{"compound": "Ga₄Sb₃P", "space_group": "I4̄2m", "method": "r2SCAN+rVV10", "average volume per atom [Å³ per atom]": 26.1}